DFT results

According to HSE06, GeSi8C9 (I-4m2) has a formation energy from the elements of -0.20 eV atom⁻¹.
At the linear response in r2SCAN level, NiGaGe (F-43m) (spin-orbit: if heavy) shows an electron-phonon coupling parameter λel-ph of 0.46.
According to r2SCAN, HfNbN2 (R-3m) has a net magnetization of 0.00 μB per atom.
According to r2SCAN, Zr4O5N2 (Cc) has a formation energy from the elements of -3.11 eV atom⁻¹.
According to r2SCAN, Si26C27P (F-43m) has a bulk modulus B of 229 GPa.
According to r2SCAN, LiCaTiTaO6 (P-1) has a net magnetization of 0.00 μB per atom.
At the r2SCAN, static, by perturbation theory level, InPSe2S2 (C2) shows a maximum static SHG coefficient for parallel polarizations of 53.89 pm/V and a static powder d_eff of 36.96 pm/V.
At the r2SCAN level, TlCuHfS3 (Cmcm) shows a net magnetization of 0.00 μB per atom.